OH-terminated α-cristobalite SiO₂(101) with 4.9 single Si-OH groups per nm², band of the antisymmetric C-H stretch of CH3 bonded to Al (8 modes per cell) at the reacting site after the step O-SiMe3* + Al2Me6 → O-Al2Me5* + SiMe4 (earlier: SiMe3(NMe2) binds at O-H and loses NMe2 as HNMe2), 1.6 nm² surface cell / PBEsol (remark: the product may have lower forms) / ⟨d⟩ of the stretching bonds 1.106 Å
bare silicon (001) surface with a 2×1 reconstruction, band of the antisymmetric Ge-H stretch of GeH3 bonded to Si (one mode per cell) at the reacting site after the step GeH4(g) → GeH3* + H* (at the two atoms of one dimer (bare Si and bare Sn)), 2.4 nm² surface cell / PBEsol (remark: the product may have lower forms) / ⟨d⟩ of the stretching bonds 1.536 Å
clean Mo(110), band of the C-H stretch of CH3 bonded to Mo and Si (the highest in wavenumber of 3 such; 2 modes per cell) at the reacting site before the step F* + SiMe3* → SiMe3F (earlier: SiMe3F dissociates at its bond to F), 1.1 nm² surface cell / rev-vdW-DF2 / ⟨d⟩ of the stretching bonds 1.103 Å
hydroxylated α-Al2O3(0001), with 15.3 bridging OH per nm², band of the O-H stretch of weakly hydrogen-bonded OH bonded to two Al (mixed with the O-H stretch of hydrogen-bonded OH bonded to two Al; one mode per cell) at the reacting site after the step O-H* + SiH2Cl2 → O-SiH2Cl* + HCl, 1.4 nm² cell / r2SCAN+rVV10 (remark: the product may have lower forms) / ⟨d⟩ of the stretching bonds 0.960 Å / k∥ (Cartesian, interatomic, along the bond) 49.1 eV/Å² / contribution of the assigned motion to the band 52 % / H···Cl hydrogen bond distance 2.34 Å
clean Rh(111), band of the symmetric Rh-C stretch of CH bonded to two C and Rh (mixed with the skeletal bend at CH bonded to two C and Rh; 2 modes per cell) at the reacting site before the step C5H5* + H* → CpH (earlier: CpH dissociates at a bond to H), 1.0 nm² surface cell / PBEsol / ⟨d⟩ of the stretching bonds 2.165 Å
clean Cu(111), band of the symmetric Mo-Cl stretch of Cl bonded to Cu and Mo (one mode per cell) at the reacting site after the step MoOCl4 → MoOCl3* + Cl*, 0.9 nm² surface cell / rev-vdW-DF2 (remark: the product may have lower forms) / ⟨d⟩ of the stretching bonds 2.422 Å
hydroxyl-covered wurtzite-type ZnO(0001) with 5.6 bridged OH groups per nm², band of the symmetric Mo-O stretch of O bonded to Mo and Zn (one mode per cell) at the reacting site after the step O-H* + MoO2Cl2 → O-MoO2Cl* + HCl, 1.1 nm² surface cell / r2SCAN+rVV10 (remark: the slab has an unscreened polarization field; the product may have lower forms) / ⟨d⟩ of the stretching bonds 1.784 Å / k∥ (Cartesian, interatomic, along the bond) 31.2 eV/Å²
clean Co(0001), band of the Mo-O stretch of O bonded to Co and Mo (one mode per cell) at the reacting site after the step MoO2Cl2 → MoO2Cl* + Cl*, 0.8 nm² surface cell / rev-vdW-DF2 (remark: the product may have lower forms) / ⟨d⟩ of the stretching bonds 1.772 Å
bare Ru(0001), band of the antisymmetric Ru-N stretch of N bonded to C and three Ru (2 modes per cell) at the reacting site after the step NMe2* → NMe* + CH3* (earlier: NMe2 is adsorbed alone), 1.0 nm² cell / PBEsol (remark: the product may have lower forms) / ⟨d⟩ of the stretching bonds 2.005 Å
O/Ir(111) at θ = 1/4 ML, fcc hollow sites, (2×2), band of the symmetric C-H stretch of CH3 bonded to Pt (3 modes per cell) at the reacting site after the step Pt(MeCp)Me3 → C9H15Pt* + H* (Pt(MeCp)Me3 dissociates at a C-H bond of the ring's methyl), 1.0 nm² surface cell / rev-vdW-DF2 (remark: the product may have lower forms) / ⟨d⟩ of the stretching bonds 1.101 Å
bare hexagonal-structure La₂O₃(0001) slab, band of the Hf-Cl stretch of Cl bonded to Hf (mixed with the La-O stretch of O bonded to Hf and two La; one mode per cell) at the reacting site after the step HfCl4 → HfCl3* + Cl*, 1.2 nm² surface cell / PBEsol (remark: other bonds also changed, which the equation doesn't show; the product may have lower forms) / ⟨d⟩ of the stretching bonds 2.372 Å
amorphous InGaZnO₄ with 6.9 OH/nm², band of the O-H stretch of hydrogen-bonded OH bonded to two Zn (one mode per cell) at the reacting site before the step O-H* + O-SiH2(NHtBu)* → (O)2SiH2* + tBuNH2 (earlier: SiH2(NHtBu)2 binds at O-H and loses NHtBu as tBuNH2), 1.2 nm² surface cell / r2SCAN+rVV10 (remark: one small patch, and a learned potential made the glass) / ⟨d⟩ of the stretching bonds 0.970 Å / k∥ (Cartesian, interatomic, along the bond) 46.3 eV/Å² / H···O hydrogen bond distance 2.20 Å